DFT results

compound	system	method	ionization potential [eV]
Hf2ZrS4Se2	two-dimensional (2D) nanosheet	PBE	6.01